Computed values

| compound | symmetry | case | method | result | measured |
|---|---|---|---|---|---|
| Ni₃Pd₃CoMn | P4̄m2 | - | PBE | N(E) within ~0.2 eV of E_F 0.977 states/eV per atom; degree of spin polarisation around E_F -66.82 %; largest atomic spin magnetic moment 3.495 μB | - |
| PbSnSeTe | Pmn2₁ | pressurized to 3 GPa | TASK | theoretical E_g (direct) 1.059 eV | - |
| WTiO₅ | Amm2 | +1.2% (001) biaxial strain | r2SCAN | longest O bond length in the first coordination shell 2.009 Å; out-of-plane strain normal to (001) -0.754 % | - |
| diamond cubic Si | Fd-3m | - | PBE | bulk modulus B 88 GPa | bulk modulus 98 GPa (cubic diamond, 298 K) |
| Au₄Li₁₂SO₁₁ | Amm2 | - | PBE+D3(BJ) | theoretical bandgap 1.42 eV | - |
| Pd₃Co₅ | C2/m | -3% uniaxial deformation along [010] | MEAM (force field) | strain energy per atom 9.631 meV atom⁻¹; longitudinal stress in uniaxial tension (+) or compression (−) -8.407 GPa | - |
| SnGeSi2Se8 | Pmmm | - | PBE+D3 | heat of formation -0.01 eV per atom | - |
| Sb₄S₃Se₃ | - | sheet | LDA | theoretical E_g (direct) 0.782 eV | - |
| Na₃AsS₄ | P4̄2₁c | (100) biaxial strain, ε_∥ = +2.4%, ε_⊥ = 0 | PBE+D3(BJ) | theoretical bandgap 1.24 eV | - |
| ZnMgO₂ | R3̄m | +1.2% uniaxial deformation along [0001] | PBEsol | reciprocal of the direction-averaged inverse hole effective mass 1.071 m_0 | - |
| Ni₂ZnO₄ spinel | - | - | vdW-DF2 | magnetic moment 0.29 μB per atom | - |
| HgBe₃S₂Te₂ | R3m | - | r2SCAN | V/N 21.3 Å³/atom | - |
| CuInSe2 | P-4m2 | +2% biaxial strain in the (001) plane, other dimensions held | r2SCAN | lowest optical phonon frequency at Γ (imaginary shown as negative) 47.79 cm-1 | - |
| Ti₂CSi | R3̄m | - | PBEsol | N(E) within ~0.2 eV of E_F 0.469 states/eV per atom; Fermi-surface average of v_F 4.081 10⁵ m/s | - |
| Al₄GaP₄As | R3m | pressurized to 2 GPa | r2SCAN | cell length a 3.870 Å; length of lattice vector c 47.40 Å; density 3.051 g/cc; nearest-neighbor distance averaged over all atoms 2.359 Å; minimum first-shell distance around P 2.351 Å; longest P bond length in the first coordination shell 2.364 Å | - |
| scheelite-type WSrO₄ | - | pressurized to 4 GPa | PBEsol | theoretical E_g (direct) 4.325 eV | - |